First-principles data

| formula | case | theory | remark | result |
|---|---|---|---|---|
| cleavage of the Si-N bond of Si(NH₂)₃-N(SiH₃)₂, a silicon nitride model cluster, by H₂O with acetic acid assistance in water | 3 extra explicit H2O, [etchant] = 1 M, associative pathway | ωB97M-V/C-PCM//B3LYP-D4 | this method missed its lab check | Gibbs energy of the reactant complex relative to the separated reactants (25 °C) 18.3 kJ/mol; Gibbs energy of the first intermediate relative to the separated reactants (adduct, 25 °C) 24.7 kJ/mol; Gibbs energy of the second intermediate relative to the separated reactants (adduct, 25 °C) 8.6 kJ/mol; Gibbs energy of the third transition state relative to the separated reactants (H transfer, 25 °C) 26.0 kJ/mol; Gibbs energy of the third intermediate relative to the separated reactants (adduct, 25 °C) 21.9 kJ/mol; Gibbs energy of the fourth transition state relative to the separated reactants (Si-N breaks, 25 °C) 18.3 kJ/mol |
| aqueous-phase scission of the titanium–oxygen bond in Ti(OH)₂F-OTi(OH)₃ (a molecular model for TiO₂) by the F⁻ ion | plus 3 explicit H2O, etchant conc. 1 M, route beginning with attachment of the incoming group to the metal | LC-ωPBE-D3(BJ)/SMD//B3LYP-D4 | this method missed its lab check; includes the metal's uptake of water; the metal may hold too few waters; forms with a further bridge, which can be much lower, were left out | Gibbs energy of the reactant complex relative to the separated reactants (25 °C) 6.5 kJ/mol; Gibbs energy of the first transition state relative to the separated reactants (Ti-F forms, 25 °C) 20.6 kJ/mol; Gibbs energy of the second intermediate relative to the separated reactants (with the bond whole and a new group other than water on the metal, 25 °C) -15.0 kJ/mol |
| the aqueous cleavage of the Si-O bond of Si(OH)F2-OSiH3 (a cluster model of SiO2) by OH⁻ | 4 further explicit waters, etchant at 1 mol/L, associative path | r2SCAN-D4/SMD//B3LYP-D4 | this method missed its lab check | Gibbs energy of the reactant complex relative to the separated reactants (25 °C) -40.7 kJ/mol; Gibbs energy of the first transition state relative to the separated reactants (Si-O forms and H transfer, 25 °C) 4.2 kJ/mol; Gibbs energy of the first intermediate relative to the separated reactants (adduct, 25 °C) 3.1 kJ/mol; Gibbs energy of the second intermediate relative to the separated reactants (adduct, 25 °C) -55.3 kJ/mol; Gibbs energy of the third transition state relative to the separated reactants (Si-O breaks, 25 °C) -2.2 kJ/mol; Gibbs energy of the product complex relative to the separated reactants (25 °C) -38.1 kJ/mol |
| the aqueous cleavage of the In-As bond of In(OH)2(H2O)-AsH2 (a cluster model of InAs) by OH⁻ | 6 further explicit waters, etchant at 1 mol/L, hydrolysis | PBE0-D3(BJ)/SMD//B3LYP-D4 | this method missed its lab check; includes the metal's uptake of water; the metal may hold too few waters | Gibbs energy of the reactant complex relative to the separated reactants (25 °C) -49.1 kJ/mol; Gibbs energy of the first transition state relative to the separated reactants (In-As breaks, 25 °C) 59.6 kJ/mol; Gibbs energy of the intermediate relative to the separated reactants (with the bond broken and no new group other than water on the metal, 25 °C) 48.0 kJ/mol; Gibbs energy of the second transition state relative to the separated reactants (H transfer, 25 °C) 56.0 kJ/mol; Gibbs energy of the product complex relative to the separated reactants (25 °C) 8.7 kJ/mol |
| aqueous H₂O₂ oxidation of the Si-H bond of SiH(NH₂)₂-H, a model cluster for H-rich nitride or polysilazane | stepwise oxidative pathway, 1 M etchant, 3 added explicit waters | ωB97M-V/SMD//B3LYP-D4 | this method missed its lab check | Gibbs energy of the reactant complex relative to the separated reactants (25 °C) 21.1 kJ/mol; Gibbs energy of the first transition state relative to the separated reactants (Si-O forms and 2 H transfers, 25 °C) 66.7 kJ/mol; Gibbs energy of the first intermediate relative to the separated reactants (adduct, 25 °C) 51.8 kJ/mol; Gibbs energy of the second intermediate relative to the separated reactants (adduct, 25 °C) -8.1 kJ/mol; Gibbs energy of the third transition state relative to the separated reactants (Si-O forms and H transfer, 25 °C) 44.0 kJ/mol; Gibbs energy of the third intermediate relative to the separated reactants (adduct, 25 °C) 20.7 kJ/mol |
| wet-etch step in which aqueous OH⁻ breaks the Cd-Se bond of the CdSe cluster model Cd(OH)(H₂O)₂-SeH | 1 M etchant, +3 explicit H2O, hydrolytic cleavage | ωB97M-V/C-PCM//B3LYP-D4 | this method missed its lab check; includes the metal's uptake of water; the metal may hold too few waters | Gibbs energy of the reactant complex relative to the separated reactants (25 °C) -47.6 kJ/mol; Gibbs energy of the transition state relative to the separated reactants (Cd-Se breaks, 25 °C) 24.4 kJ/mol; Gibbs energy of the product complex relative to the separated reactants (25 °C) 14.0 kJ/mol |
| the aqueous cleavage of the Si-O bond of Si(CH3)2-O in the ring Si(CH3)2O(SiH2O)3 (a cluster model of a low-k organosilicate) by HF with H3O⁺ | 3 further explicit waters, etchant at 1 mol/L, its parts already together, direct path with no adduct | LC-ωPBE-D3(BJ)/SMD//B3LYP-D4 | this method missed its lab check | Gibbs energy of the reactant complex relative to the separated reactants (25 °C) 30.1 kJ/mol; Gibbs energy of the transition state relative to the separated reactants (Si-F forms, Si-O breaks and 3 H transfers, 25 °C) 90.0 kJ/mol; Gibbs energy of the product complex relative to the separated reactants (25 °C) 19.3 kJ/mol |
| H₃PO₄-assisted hydrolysis of the Si-H bond in SiH(GeH₃)₂-H, a SiGe cluster model, in water | 1 M etchant, +3 explicit H2O, direct reaction, no adduct formed | r2SCAN-D4/SMD//B3LYP-D4 | this method missed its lab check | Gibbs energy of the reactant complex relative to the separated reactants (25 °C) 27.0 kJ/mol; Gibbs energy of the transition state relative to the separated reactants (Si-O forms, Si-H breaks and 4 H transfers, 25 °C) 120.2 kJ/mol; Gibbs energy of the product complex relative to the separated reactants (25 °C) -26.5 kJ/mol |
| aqueous Al-N scission with H₃PO₄ as the etching species (Al(OH)F(H₂O)-NHAl(OH)₂(H₂O) cluster for AlN) | plus 3 explicit H2O, etchant conc. 1 M, route beginning with attachment of the incoming group to the metal | ωB97M-V/C-PCM//B3LYP-D4 | this method missed its lab check; includes the metal's uptake of water; the metal may hold too few waters; forms with a further bridge, which can be much lower, were left out | Gibbs energy of the reactant complex relative to the separated reactants (25 °C) -23.5 kJ/mol; Gibbs energy of the first transition state relative to the separated reactants (Al-O forms, 25 °C) -24.7 kJ/mol; Gibbs energy of the intermediate relative to the separated reactants (with the bond whole and a new group other than water on the metal, 25 °C) -86.8 kJ/mol; Gibbs energy of the product complex relative to the separated reactants (25 °C) -118.3 kJ/mol |
| wet-etch step in which aqueous HF₂⁻ breaks the Si-Ge bond of the SiGe cluster model SiH₂(GeH₃)-GeH₃ | 6 extra explicit H2O, [etchant] = 1 M, associative pathway | r2SCAN-D4/SMD//B3LYP-D4 | this method missed its lab check | Gibbs energy of the reactant complex relative to the separated reactants (25 °C) 32.0 kJ/mol; Gibbs energy of the first transition state relative to the separated reactants (Si-F forms, 25 °C) 66.5 kJ/mol; Gibbs energy of the first intermediate relative to the separated reactants (adduct, 25 °C) 61.0 kJ/mol; Gibbs energy of the second intermediate relative to the separated reactants (with the bond broken and a new group on the center, 25 °C) 89.4 kJ/mol; Gibbs energy of the third intermediate relative to the separated reactants (with the bond broken and a new group on the center, 25 °C) 84.0 kJ/mol; Gibbs energy of the product complex relative to the separated reactants (25 °C) -27.4 kJ/mol |
| aqueous-phase oxidation of the Ge-H bond in the GeH₂(GeH₃)-H cluster model of Ge by the ClO⁻ anion | oxidation in a single elementary step, 1 molar etchant, 3 more waters included explicitly | ωB97M-V/SMD//B3LYP-D4 | this method missed its lab check | Gibbs energy of the reactant complex relative to the separated reactants (25 °C) 31.1 kJ/mol; Gibbs energy of the transition state relative to the separated reactants (Ge-O forms, H-O forms, Ge-H breaks and O-Cl breaks, 25 °C) 133.8 kJ/mol; Gibbs energy of the product complex relative to the separated reactants (25 °C) -315.0 kJ/mol |
| aqueous cleavage of the Zn-O bond of Zn(OH)(H2O)2-OZn(OH)(H2O)2 (a cluster model of an oxide of In, Ga, Zn or Sn, such as IGZO or ITO) by acid hydrolysis with H3O⁺ | 1 M etchant, +3 explicit H2O, hydrolytic cleavage | PBE0-D3(BJ)/SMD//B3LYP-D4 | this method missed its lab check; includes the metal's uptake of water; the metal may hold too few waters; forms with a further bridge, which can be much lower, were left out | Gibbs energy of the reactant complex relative to the separated reactants (25 °C) -47.9 kJ/mol; Gibbs energy of the transition state relative to the separated reactants (Zn-O breaks, 25 °C) -11.7 kJ/mol |
| NH₃-assisted Si-N hydrolysis step in aqueous etching of SiCN (modeled by the Si(CH₃)(NH₂)₂-NHSiH₃ cluster) | 3 extra explicit H2O, [etchant] = 1 M, associative pathway | ωB97M-V/C-PCM//B3LYP-D4 | this method missed its lab check | Gibbs energy of the reactant complex relative to the separated reactants (25 °C) 27.0 kJ/mol; Gibbs energy of the first intermediate relative to the separated reactants (adduct, 25 °C) 83.8 kJ/mol; Gibbs energy of the second intermediate relative to the separated reactants (adduct, 25 °C) 15.0 kJ/mol; Gibbs energy of the third intermediate relative to the separated reactants (adduct, 25 °C) 59.6 kJ/mol; Gibbs energy of the fourth intermediate relative to the separated reactants (adduct, 25 °C) 44.6 kJ/mol; Gibbs energy of the product complex relative to the separated reactants (25 °C) -5.2 kJ/mol |
| the aqueous cleavage of the Si-Br bond of Si(SiH3)3-Br (a cluster model of silicon after a halogen's etch) by HF2⁻ | 4 further explicit waters, etchant at 1 mol/L, associative path | ωB97M-V/C-PCM//B3LYP-D4 | this method missed its lab check | Gibbs energy of the reactant complex relative to the separated reactants (25 °C) 20.7 kJ/mol; Gibbs energy of the intermediate relative to the separated reactants (adduct, 25 °C) -16.1 kJ/mol; Gibbs energy of the product complex relative to the separated reactants (25 °C) -41.7 kJ/mol |
| reaction of TaO(OH)₂-NHTaO(OH)₂ (a model cluster for the oxidized tantalum nitride surface) with H₂O₂ in water that breaks the Ta–N bond without O–O cleavage | plus 3 explicit H2O, etchant conc. 1 M, route beginning with attachment of the incoming group to the metal | ωB97M-V/SMD//B3LYP-D4 | this method missed its lab check; includes the metal's uptake of water; the metal may hold too few waters; forms with a further bridge, which can be much lower, were left out | Gibbs energy of the reactant complex relative to the separated reactants (25 °C) -99.8 kJ/mol; Gibbs energy of the first transition state relative to the separated reactants (Ta-O forms, 25 °C) -94.5 kJ/mol; Gibbs energy of the first intermediate relative to the separated reactants (with the bond whole and a new group other than water on the metal, 25 °C) -114.1 kJ/mol; Gibbs energy of the second intermediate relative to the separated reactants (with the bond whole and a new group other than water on the metal, 25 °C) -115.2 kJ/mol; Gibbs energy of the third transition state relative to the separated reactants (Ta-N breaks, 25 °C) -72.1 kJ/mol |
| the aqueous cleavage of the Si-O bond of Si(OH)2F-OH by H2PO4⁻ | 3 further explicit waters, etchant at 1 mol/L, associative path | ωB97M-V/SMD//B3LYP-D4 | this method missed its lab check | Gibbs energy of the reactant complex relative to the separated reactants (25 °C) -1.2 kJ/mol; Gibbs energy of the first transition state relative to the separated reactants (Si-O forms, 25 °C) 19.9 kJ/mol; Gibbs energy of the intermediate relative to the separated reactants (adduct, 25 °C) 8.2 kJ/mol; Gibbs energy of the second transition state relative to the separated reactants (Si-O breaks and H transfer, 25 °C) 30.5 kJ/mol; Gibbs energy of the product complex relative to the separated reactants (25 °C) -1.4 kJ/mol |
| Ge-Ge bond scission of the Ge model cluster Ge(GeH₃)₃-GeH₃ by HF in the presence of H₃O⁺ in water | dissociative (D) path, 3 added explicit waters, 1 M preassembled etchant | r2SCAN-D4/SMD//B3LYP-D4 | this method missed its lab check | Gibbs energy of the reactant complex relative to the separated reactants (25 °C) 31.1 kJ/mol; Gibbs energy of the first transition state relative to the separated reactants (Ge-Ge breaks and 2 H transfers, 25 °C) 163.6 kJ/mol; Gibbs energy of the intermediate relative to the separated reactants (with the bond broken and nothing in its place, 25 °C) 129.9 kJ/mol; Gibbs energy of the second transition state relative to the separated reactants (Ge-F forms and 2 H transfers, 25 °C) 129.9 kJ/mol; Gibbs energy of the product complex relative to the separated reactants (25 °C) 48.8 kJ/mol |
| F⁻ attack on the germanium model cluster GeH₂(GeH₃)-GeH₃ with Ge–Ge bond rupture in aqueous solution | 1 M etchant, +4 explicit H2O, direct reaction, no adduct formed | PBE0-D3(BJ)/SMD//B3LYP-D4 | this method missed its lab check | Gibbs energy of the reactant complex relative to the separated reactants (25 °C) 20.5 kJ/mol; Gibbs energy of the first intermediate relative to the separated reactants (with the bond broken and a new group on the center, 25 °C) 136.8 kJ/mol; Gibbs energy of the second intermediate relative to the separated reactants (with the bond broken and a new group on the center, 25 °C) 143.7 kJ/mol; Gibbs energy of the third transition state relative to the separated reactants (H transfer, 25 °C) 159.4 kJ/mol; Gibbs energy of the product complex relative to the separated reactants (25 °C) 73.9 kJ/mol |
| the aqueous cleavage of the Si-O bond of Si(OH)3-OPO(OH)2 (a cluster model of phosphosilicate glass) by HO2⁻ (keeping its O-O bond) | 3 further explicit waters, etchant at 1 mol/L, associative path | ωB97M-V/SMD//B3LYP-D4 | this method missed its lab check | Gibbs energy of the reactant complex relative to the separated reactants (25 °C) -90.7 kJ/mol; Gibbs energy of the first transition state relative to the separated reactants (Si-O forms and 2 H transfers, 25 °C) -26.6 kJ/mol; Gibbs energy of the intermediate relative to the separated reactants (adduct, 25 °C) -55.4 kJ/mol; Gibbs energy of the second transition state relative to the separated reactants (Si-O breaks, 25 °C) -42.7 kJ/mol; Gibbs energy of the product complex relative to the separated reactants (25 °C) -71.8 kJ/mol |
| aqueous-phase Si–N bond scission in the SiCN cluster model Si(CH₃)₂(NH₂)-NHSiH₃ by HF in the presence of H₃PO₄ | with 3 extra water molecules treated explicitly, 1 mol L⁻¹ preassembled etchant, via an associative pathway | r2SCAN-D4/SMD//B3LYP-D4 | this method missed its lab check | Gibbs energy of the reactant complex relative to the separated reactants (25 °C) -33.7 kJ/mol; Gibbs energy of the first transition state relative to the separated reactants (Si-F forms and H transfer, 25 °C) -1.4 kJ/mol; Gibbs energy of the first intermediate relative to the separated reactants (adduct, 25 °C) -23.8 kJ/mol; Gibbs energy of the second intermediate relative to the separated reactants (adduct, 25 °C) -47.0 kJ/mol; Gibbs energy of the product complex relative to the separated reactants (25 °C) -58.2 kJ/mol |
| aqueous In-N scission with HF as the etching species (InF₂(H₂O)-NHIn(OH)₂(H₂O) cluster for InN) | plus 3 explicit H2O, etchant conc. 1 M, route beginning with attachment of the incoming group to the metal | r2SCAN-D4/SMD//B3LYP-D4 | this method missed its lab check; includes the metal's uptake of water; the metal may hold too few waters; forms with a further bridge, which can be much lower, were left out | Gibbs energy of the reactant complex relative to the separated reactants (25 °C) -81.6 kJ/mol; Gibbs energy of the first transition state relative to the separated reactants (In-F forms, 25 °C) -55.7 kJ/mol; Gibbs energy of the intermediate relative to the separated reactants (with the bond whole and a new group other than water on the metal, 25 °C) -93.6 kJ/mol; Gibbs energy of the second transition state relative to the separated reactants (In-N breaks and 2 H transfers, 25 °C) -23.3 kJ/mol; Gibbs energy of the product complex relative to the separated reactants (25 °C) -104.1 kJ/mol |
| Si–O bond breaking by OH⁻ in aqueous solution for Si(CH₂CH₂CF₃)(OH)₂–OSiH₃, a cluster model of a low-k dielectric film or silane monolayer | 3 extra explicit H2O, [etchant] = 1 M, associative pathway | r2SCAN-D4/SMD//B3LYP-D4 | this method missed its lab check | Gibbs energy of the reactant complex relative to the separated reactants (25 °C) -12.1 kJ/mol; Gibbs energy of the first transition state relative to the separated reactants (Si-O forms, 25 °C) 42.3 kJ/mol; Gibbs energy of the intermediate relative to the separated reactants (adduct, 25 °C) 22.0 kJ/mol; Gibbs energy of the second transition state relative to the separated reactants (Si-O breaks, 25 °C) 37.7 kJ/mol; Gibbs energy of the product complex relative to the separated reactants (25 °C) -20.1 kJ/mol |
| the aqueous cleavage of the Y-O bond of Y(OH)2(H2O)-OY(OH)2(H2O) (a cluster model of Y2O3) by H3PO4 | 3 further explicit waters, etchant at 1 mol/L, a path on which the metal first binds the new group | ωB97M-V/C-PCM//B3LYP-D4 | this method missed its lab check; includes the metal's uptake of water; the metal may hold too few waters; forms with a further bridge, which can be much lower, were left out | Gibbs energy of the reactant complex relative to the separated reactants (25 °C) -159.7 kJ/mol; Gibbs energy of the first transition state relative to the separated reactants (Y-O forms, 25 °C) -165.4 kJ/mol; Gibbs energy of the first intermediate relative to the separated reactants (with the bond whole and a new group other than water on the metal, 25 °C) -222.4 kJ/mol; Gibbs energy of the product complex relative to the separated reactants (25 °C) -166.5 kJ/mol |
| the aqueous cleavage of the Sn-O bond of Sn(OH)3-OSn(OH)2CH3 (a cluster model of a tin-oxo resist) by acid hydrolysis with H3O⁺ | 3 further explicit waters, etchant at 1 mol/L, hydrolysis | PBE0-D3(BJ)/SMD//B3LYP-D4 | this method missed its lab check; includes the metal's uptake of water; the metal may hold too few waters; forms with a further bridge, which can be much lower, were left out | Gibbs energy of the reactant complex relative to the separated reactants (25 °C) -44.6 kJ/mol; Gibbs energy of the transition state relative to the separated reactants (Sn-O breaks, 25 °C) -22.7 kJ/mol; Gibbs energy of the product complex relative to the separated reactants (25 °C) -39.9 kJ/mol |
| hydrolytic cleavage in water of the silicon–chlorine bond on a halogen-etched silicon surface modeled as a Si(SiH₃)₃–Cl cluster | 2 additional explicit water molecules, pure water, associative mechanism | LC-ωPBE-D3(BJ)/SMD//B3LYP-D4 | this method missed its lab check | Gibbs energy of the reactant complex relative to the separated reactants (25 °C) 25.2 kJ/mol; Gibbs energy of the intermediate relative to the separated reactants (adduct, 25 °C) 21.2 kJ/mol; Gibbs energy of the second transition state relative to the separated reactants (Si-Cl breaks and H transfer, 25 °C) 33.1 kJ/mol; Gibbs energy of the product complex relative to the separated reactants (25 °C) 26.8 kJ/mol |
| hydrolytic cleavage of the indium–phosphorus bond of the InP model compound In(OH)₂(H₂O)-PH₂ by H₃O⁺ in aqueous acid | 1 M etchant, +6 explicit H2O, hydrolytic cleavage | LC-ωPBE-D3(BJ)/SMD//B3LYP-D4 | this method missed its lab check; includes the metal's uptake of water; the metal may hold too few waters | Gibbs energy of the reactant complex relative to the separated reactants (25 °C) -40.2 kJ/mol; Gibbs energy of the first transition state relative to the separated reactants (H transfer, 25 °C) 24.9 kJ/mol; Gibbs energy of the intermediate relative to the separated reactants (with the bond whole and no new group other than water on the metal, 25 °C) -31.4 kJ/mol; Gibbs energy of the product complex relative to the separated reactants (25 °C) -31.8 kJ/mol |
| the aqueous cleavage of the Si-Si bond of Si(OSiH3)(SiH3)2-SiH3 (a cluster model of silicon under its native oxide) by HF2⁻ | 3 further explicit waters, etchant at 1 mol/L, associative path | ωB97M-V/SMD//B3LYP-D4 | this method missed its lab check | Gibbs energy of the reactant complex relative to the separated reactants (25 °C) 31.8 kJ/mol; Gibbs energy of the first transition state relative to the separated reactants (Si-F forms and 2 H transfers, 25 °C) 50.6 kJ/mol; Gibbs energy of the first intermediate relative to the separated reactants (adduct, 25 °C) 42.3 kJ/mol; Gibbs energy of the second intermediate relative to the separated reactants (with the bond broken and a new group on the center, 25 °C) 74.2 kJ/mol; Gibbs energy of the product complex relative to the separated reactants (25 °C) -92.7 kJ/mol |
| aqueous Si-O scission with HF as the etching species (SiH(GeH₃)₂-OH cluster for SiGe) | 3 extra explicit H2O, [etchant] = 1 M, associative pathway | ωB97M-V/SMD//B3LYP-D4 | this method missed its lab check | Gibbs energy of the reactant complex relative to the separated reactants (25 °C) 18.1 kJ/mol; Gibbs energy of the first transition state relative to the separated reactants (Si-F forms and 2 H transfers, 25 °C) 54.9 kJ/mol; Gibbs energy of the intermediate relative to the separated reactants (adduct, 25 °C) 52.2 kJ/mol; Gibbs energy of the second transition state relative to the separated reactants (Si-O breaks and 2 H transfers, 25 °C) 57.5 kJ/mol; Gibbs energy of the product complex relative to the separated reactants (25 °C) 8.6 kJ/mol |
| aqueous cleavage of the Si-H bond of SiH(NH2)2-H (a cluster model of hydrogen-rich nitride or polysilazane) by HF | 3 extra explicit H2O, [etchant] = 1 M, associative pathway | ωB97M-V/SMD//B3LYP-D4 | this method missed its lab check | Gibbs energy of the reactant complex relative to the separated reactants (25 °C) 8.9 kJ/mol; Gibbs energy of the first transition state relative to the separated reactants (Si-F forms, 25 °C) 18.9 kJ/mol; Gibbs energy of the first intermediate relative to the separated reactants (adduct, 25 °C) -48.0 kJ/mol; Gibbs energy of the second transition state relative to the separated reactants (Si-O forms and 2 H transfers, 25 °C) 21.3 kJ/mol; Gibbs energy of the second intermediate relative to the separated reactants (adduct, 25 °C) -69.7 kJ/mol; Gibbs energy of the third transition state relative to the separated reactants (Si-H breaks and H transfer, 25 °C) 13.4 kJ/mol |
| aqueous cleavage of the Si-H bond of SiH-H on an edge of a ten-atom cage cut from silicon and capped with H, as on a (100) face (a cluster model of silicon) by HF2⁻ with NH4⁺ | with 3 extra water molecules treated explicitly, 1 mol L⁻¹ preassembled etchant, via an associative pathway | PBE0-D3(BJ)/SMD//B3LYP-D4 | this method missed its lab check | Gibbs energy of the reactant complex relative to the separated reactants (25 °C) 32.3 kJ/mol; Gibbs energy of the first transition state relative to the separated reactants (Si-F forms and 2 H transfers, 25 °C) 75.9 kJ/mol; Gibbs energy of the intermediate relative to the separated reactants (adduct, 25 °C) 60.8 kJ/mol; Gibbs energy of the second transition state relative to the separated reactants (Si-H breaks and H transfer, 25 °C) 85.0 kJ/mol; Gibbs energy of the product complex relative to the separated reactants (25 °C) -7.4 kJ/mol |
| the aqueous cleavage of the Si-N bond of Si(NH2)F2-N(SiH3)2 (a cluster model of silicon nitride) by H2PO4⁻ | 3 further explicit waters, etchant at 1 mol/L, associative path | r2SCAN-D4/SMD//B3LYP-D4 | this method missed its lab check | Gibbs energy of the reactant complex relative to the separated reactants (25 °C) 18.9 kJ/mol; Gibbs energy of the first intermediate relative to the separated reactants (adduct, 25 °C) -7.5 kJ/mol; Gibbs energy of the second transition state relative to the separated reactants (2 H transfers, 25 °C) -7.9 kJ/mol; Gibbs energy of the second intermediate relative to the separated reactants (adduct, 25 °C) -32.7 kJ/mol; Gibbs energy of the third transition state relative to the separated reactants (Si-O forms, 25 °C) -10.5 kJ/mol; Gibbs energy of the third intermediate relative to the separated reactants (adduct, 25 °C) -34.2 kJ/mol |
| aqueous-phase scission of the yttrium–oxygen bond in YCl₂(H₂O)-OY(OH)₂(H₂O) (a molecular model for Y₂O₃) by H₂O₂ (whose oxygen–oxygen bond stays intact) | plus 3 explicit H2O, etchant conc. 1 M, route beginning with attachment of the incoming group to the metal | ωB97M-V/C-PCM//B3LYP-D4 | this method missed its lab check; includes the metal's uptake of water; the metal may hold too few waters; forms with a further bridge, which can be much lower, were left out | Gibbs energy of the reactant complex relative to the separated reactants (25 °C) -136.0 kJ/mol; Gibbs energy of the first transition state relative to the separated reactants (Y-O forms, 25 °C) -143.4 kJ/mol; Gibbs energy of the second intermediate relative to the separated reactants (with the bond whole and a new group other than water on the metal, 25 °C) -192.4 kJ/mol; Gibbs energy of the third transition state relative to the separated reactants (Y-O breaks and H transfer, 25 °C) -133.4 kJ/mol; Gibbs energy of the product complex relative to the separated reactants (25 °C) -145.4 kJ/mol |